DFT results

the reaction Ir(C2H4)(acac)* → Ir(acac)* + C2H4* on Ir(111), acac: acetylacetonate by rev-vdW-DF2 (remark: the barrier may be too low, as DFT didn't follow the whole path) → Ir-C distance in the transition state (breaking bond) 2.89 Å, magnitude of the transition state's imaginary frequency (rigid slab) 86 cm-1, net Bader charge on the adsorbate in the transition state 0.02 e, zero-point correction to the forward barrier -0.05 eV